First-principles data

HgMgS₂ (R3m, no. 160); r²SCAN; calculated least direct gap with spin-orbit coupling: 1.10 eV
BeCu₂GeS₄ (I4̄2m, no. 121), at 300 K; r²SCAN; cubic forces at classical thermal displacements percent of harmonic: 19; four phonon percent of heat carrying phonons scattering: 12; tunnelling percent of conductivity: 2